Simulation summary

Compound & Symmetry & Theory & Result \\
\hline
Mn$_4$CuO$_8$ & C2/m & r2SCAN+U & average partial charge on copper by Bader partitioning 1.25 e; average partial charge on manganese by Bader partitioning 1.91 e; average partial charge on oxygen by Bader partitioning -1.11 e \\
Li$_3$NaCs$_2$Sb$_2$ & Pm & r2SCAN+rVV10 & volume 32.9 Å³ per atom \\
ZnRhCa & Imma & DFT (r2SCAN) & density of states at the Fermi energy 0.47 per eV per atom \\
Ni$_7$Sc$_3$Si$_4$ & C2/m & DFT (r2SCAN) & ε$_2$ at 0.5 eV excluding the intraband (Drude) term 86; ε$_2$ at 0.75 eV excluding the intraband (Drude) term 52; ε$_2$ at 1 eV excluding the intraband (Drude) term 32; ε$_2$ at 1.25 eV excluding the intraband (Drude) term 26; ε$_2$ at 1.5 eV excluding the intraband (Drude) term 24; ε$_2$ at 2 eV excluding the intraband (Drude) term 21 \\
Cu$_7$Cr & Fm$\bar{3}$m & DFT (r2SCAN) & saturation magnetic polarisation J$_s$ 0.52 T; Fermi-level spin polarization -30 % \\
Sc5Te8 & C2/m & r2SCAN+rVV10 & average partial charge on scandium by Bader partitioning 1.67 e; average partial charge on tellurium by Bader partitioning -1.04 e \\
Sr$_2$CmOsO$_6$ & P2$_1$/c & DFT (r2SCAN) & electron DOS mass m$_{de}$ 0.48 mₑ; effective conduction band density of states (300 K) 8.4e+18 cm⁻³; energy separation to the next conduction band of the same spin 0.00 eV; separation between E$_c$↑ and E$_c$↓ 2.50 eV; hole mass 2.6 mₑ; m$_h$* (DOS) 3.0 mₑ \\
Zr$_3$CBi & Cmcm & DFT (r2SCAN) & C$_{abs}$/V of a small sphere in water (400–700 nm) 15 μm²/μm³; C$_{abs}$/V of a small sphere in water (700–1350 nm) 5.9 μm²/μm³ \\